First-principles data

monoclinic OH₂I₂Cl in C2/m (spin-unpolarized) was studied in r2SCAN+D4, where its ΔE_f equals -0.55 eV per atom.
Within r2SCAN+U, orthorhombic FeNa₃O₄ in Pmn2₁ is found to have a ΔE_f of -1.50 eV per atom.
Within DFT (r2SCAN), rhombohedral CrTlS₂ in R3m is found to have a ΔE_f of -0.84 eV per atom.
Within DFT (r2SCAN), hexagonal Sn₆Mn₆Sc in P6/mmm is found to have a ΔE_f of -0.15 eV per atom.